r²SCAN run on MoMn₅ [F4̄3m] finished: mean Bader basin volume (Mo) = 16.8 Å³, mean Bader basin volume (Mn) = 12.2 Å³
r²SCAN run on Pd6Cu2Ag [P-6m2] finished: mean Bader basin volume (Pd) = 15.6 Å³, mean Bader basin volume (Cu) = 11.6 Å³, mean Bader basin volume (Ag) = 15.0 Å³
r²SCAN run on La₃RuGe [Pm] finished: mean Bader basin volume (La) = 25.7 Å³, mean Bader basin volume (Ru) = 27.9 Å³, mean Bader basin volume (Ge) = 37.1 Å³
r²SCAN run on Y₇Pt₂Se₂ [Imm2] finished: mean Bader basin volume (Y) = 19.5 Å³, mean Bader basin volume (Pt) = 39.8 Å³, mean Bader basin volume (Se) = 32.7 Å³
r2SCAN+U run on Li₂MoO₃ (lithium molybdate(IV)) [C2/m] finished: mean Bader basin volume (Li) = 3.0 Å³, mean Bader basin volume (Mo) = 10.3 Å³, mean Bader basin volume (O) = 13.3 Å³
r2SCAN+rVV10 run on Tl₂CeSe₃ [C2/m] finished: mean Bader basin volume (Tl) = 30.8 Å³, mean Bader basin volume (Ce) = 20.0 Å³, mean Bader basin volume (Se) = 33.4 Å³
r²SCAN run on Co₆Ga₅ [C2/m] finished: mean Bader basin volume (Co) = 12.0 Å³, mean Bader basin volume (Ga) = 13.1 Å³
r²SCAN run on Ca₂Al₃Si [R3̄m] finished: mean Bader basin volume (Ca) = 14.2 Å³, mean Bader basin volume (Al) = 20.7 Å³, mean Bader basin volume (Si) = 30.5 Å³